Computed values

Within HSE06 on r2SCAN+rVV10 geometries, the SnS<sub>2</sub>(1L)/Al<sub>2</sub>Se<sub>3</sub>(1L) stack (polar Al<sub>2</sub>Se<sub>3</sub>, α-In<sub>2</sub>Se<sub>3</sub> prototype) (1×1-on-1×1 heterostructure, misfit strain in the polar layer, its tetrahedral side in contact, its dipole directed toward SnS<sub>2</sub>) (remark: not checked against measurements; rough, as the gap is nearly or fully closed) is found to have a conduction band offset (SnS2's edge minus the polar layer's) of -2.134 eV and a conduction band edge of SnS2 relative to the vacuum below the polar layer of -6.875 eV.